Computed values

compound; symmetry; system; functional; remark; result
LaFePtGe2; I-4m2; under biaxial strain of -3% in the (001) plane; MACE-MPA-0 (machine-learned potential); -; "energy relative to the unstrained structure 13.07 meV atom⁻¹; avg. in-plane stress (+ = tension) -3.924 GPa"
O'3-NaNiO2; C2/m; -3.6% biaxial strain in the (001) plane; SevenNet-l3i5 (machine-learned potential); -; "energy relative to the unstrained structure 17.39 meV atom⁻¹; avg. in-plane stress (+ = tension) -7.945 GPa"
HfRe2; P63/mmc; under biaxial strain of +0.75% in the (0001) plane; SevenNet-l3i5 (machine-learned potential); -; "energy relative to the unstrained structure 0.754 meV atom⁻¹; avg. in-plane stress (+ = tension) 0.906 GPa"
InAlN2; P3m1; ε_[0001] = -0.5%, uniaxial; SevenNet-l3i5 (machine-learned potential); -; "energy relative to the unstrained structure 0.255 meV atom⁻¹; applied uniaxial stress (σ > 0 for tension) -1.225 GPa"
TiTaMo4; P2/m; under biaxial strain of +1.5% in the (001) plane; EAM (force field); -; "energy relative to the unstrained structure 8.187 meV atom⁻¹; avg. in-plane stress (+ = tension) 5.295 GPa"
WS2; -; 2D sheet, uniaxial strain of -0.5% parallel to the shortest primitive vector; Stillinger-Weber (force field); -; "energy relative to the unstrained structure 0.274 meV atom⁻¹; uniaxial stress as force per unit width (positive for tension) -0.624 N/m"
CuPt-ordered In2PAs; R3m; +1% uniaxial strain along [0001]; GGA-PBEsol; -; "energy relative to the unstrained structure 0.777 meV atom⁻¹; applied uniaxial stress (σ > 0 for tension) 0.954 GPa"
In3GaP4; Pmm2; +3% biaxial strain in the (001) plane; PET-MAD-S 1.6 (machine-learned potential); -; "energy relative to the unstrained structure 11.98 meV atom⁻¹; avg. in-plane stress (+ = tension) 2.592 GPa"
HfTaNbZrO8; Cmm2; ε_[100] = +2%, uniaxial; r²SCAN; -; "energy relative to the unstrained structure 5.500 meV atom⁻¹; applied uniaxial stress (σ > 0 for tension) 7.412 GPa"
MgZn2O3; I-4m2; (100) plane strained biaxially by +1%, remaining dimensions unchanged; GGA-PBEsol; -; "energy relative to the unstrained structure 2.002 meV atom⁻¹; avg. in-plane stress (+ = tension) 2.966 GPa"
AuCuSn2; C2/m; -3% uniaxial strain along [001]; SCAN; doubtful; energy relative to the unstrained structure 10.63 meV atom⁻¹
HgZnSeTe; R3m; under biaxial strain of +2.4% in the (0001) plane; PET-OMAD-S+D3(BJ) (machine-learned potential); -; "energy relative to the unstrained structure 8.963 meV atom⁻¹; avg. in-plane stress (+ = tension) 2.115 GPa"
Fe3Ni2; P4/mmm; under biaxial strain of +2% in the (001) plane; PET-OMat-S (machine-learned potential); -; "energy relative to the unstrained structure 5.508 meV atom⁻¹; avg. in-plane stress (+ = tension) 3.745 GPa"
Al4P2AsSb; Cm; uniaxially strained by +3% along [010], zero transverse strain; GFN1-xTB (tight binding); -; "energy relative to the unstrained structure 6.957 meV atom⁻¹; applied uniaxial stress (σ > 0 for tension) 3.230 GPa"
ScGaO3; C2/m; +3.38% shear strain between [001] and [010]; GGA-PBEsol; -; "energy relative to the unstrained structure 2.466 meV atom⁻¹; tangential stress 1.974 GPa"
PbI2; -; sheet, +2% biaxial strain in its plane; GGA-PBEsol; -; "energy relative to the unstrained structure 2.630 meV atom⁻¹; average in-plane stress (tensile positive) 0.345 N/m"
Mo2S3Se; P3m1; [11-20]–[0001] shear strain: +1.2%; PET-OMAD-S+D3(BJ) (machine-learned potential); -; "energy relative to the unstrained structure 0.187 meV atom⁻¹; tangential stress 0.299 GPa"
CoFe; Cmmm; ε_[001] = +0.5%, uniaxial; MEAM (force field); -; "energy relative to the unstrained structure 0.200 meV atom⁻¹; applied uniaxial stress (σ > 0 for tension) 1.125 GPa"
MgCdGe2P4; I-4; (001) plane strained biaxially by +2.4%, remaining dimensions unchanged; PET-OMat-S (machine-learned potential); -; "energy relative to the unstrained structure 11.17 meV atom⁻¹; avg. in-plane stress (+ = tension) 3.100 GPa"
SnGeSi4O12; C2; -0.8% biaxial strain in the (001) plane; MS2; doubtful: it includes the strain energy of another functional's geometry; energy relative to the unstrained structure 0.518 meV atom⁻¹
Hf2ZrNbO8; Amm2; under biaxial strain of +0.5% in the (010) plane; GGA-PBEsol; -; "energy relative to the unstrained structure 0.372 meV atom⁻¹; avg. in-plane stress (+ = tension) 1.483 GPa"
NbWMo2Se8; Pmm2; under biaxial strain of +3% in the (010) plane; PBE+D3(BJ); -; "energy relative to the unstrained structure 22.26 meV atom⁻¹; avg. in-plane stress (+ = tension) 5.797 GPa"
AgCoO2; R-3m; [0001]–[11-20] shear strain: +4.5%; r²SCAN; -; "energy relative to the unstrained structure 1.283 meV atom⁻¹; tangential stress 0.845 GPa"
W4S5Se3; Pm; under biaxial strain of -0.5% in the (001) plane; PET-OMAD-S+D3(BJ) (machine-learned potential); -; "energy relative to the unstrained structure 0.823 meV atom⁻¹; avg. in-plane stress (+ = tension) -1.518 GPa"